Compound & System & Method & Remark & d$_{min}$(S-Si) at the S solute [Å] & d$_{min}$(S-Ti) at the S solute [Å] & d$_{min}$(S-N) at the S solute [Å] & q$_{Bader}$ of the S solute [e] & Volume of the Voronoi polyhedron around the S solute [Å³] \\
\hline
S substituting for Ti at the coincidence interface of C54 TiSi2(001) with N-terminated TiN(111) & most stable site, one solute atom per 1.38 nm², matched at 7:19 surface cells, rotated by 4.2°, TiN strained by -3.1% and -3.6%, with a the shortest axis and c the longest & DFT-r2SCAN & an idealized interface, with no sites tried inside the TiN & 2.17 & 2.49 & 2.70 & -1.35 & 15.5 \\